Calculated properties

Q: What does DFT-r2SCAN give for Co2Zr2TaN5 (Cm)?
A: The energy of the lowest non-ferromagnetic order relative to the ferromagnetic state is -35 meV per magnetic atom.

Q: What does DFT-PBEsol give for La2Fe3CoGe4 (C222)?
A: The shear modulus of elasticity is 70 GPa and the Young's modulus of elasticity is 176 GPa.

Q: What does DFT-r2SCAN give for Co6NiGe (Fm-3m)?
A: The enthalpy of formation is 0.1 eV per atom.

Task: estimate the DFT-HSE06 result for Ba2InV3O11 (P2_1/c).
Answer: calculated electronic band gap 4.8 eV

Q: What does r2SCAN+U give for SrGe2VO6 (C2/c)?
A: The calculated electronic band gap is 0.8 eV.

Q: What does derived from DFT (r2SCAN) give for YbSiN2 (P21/c)?
A: The r²SCAN bandgap before the G₀W₀ correction is 0.91 eV.

Task: estimate the DFT-r2SCAN result for ScGaN2 (P3m1) (remark: the magnetic order is undecided).
Answer: largest atom-resolved magnetic moment 0.26 μ_B, saturation magnetisation μ_0M_s 0.01 T, unsigned degree of spin polarisation at E_F 48 % and energy of the lowest non-ferromagnetic order relative to the ferromagnetic state 2 meV per magnetic atom

Task: estimate the DFT-r2SCAN result for Mn3Co8Si5 (Pm-3m).
Answer: enthalpy of formation -0.5 eV per atom